DFT results

Task: estimate the DSH+SOC result for a neutral Se vacancy (site 1 of 3) in Pb7S2Se5 in C2/m (42-atom cell).
Answer: calculated largest E$_{g}$ near the Fermi energy 0.205 eV and calculated E$_{gap}$ (HOMO-LUMO) 0.205 eV

Task: estimate the HSE06 result for PrSr$_{2}$SbO$_{6}$ in P2$_{1}$/c, #14 (remark: doubtful).
Answer: calculated largest E$_{g}$ near the Fermi energy 3.455 eV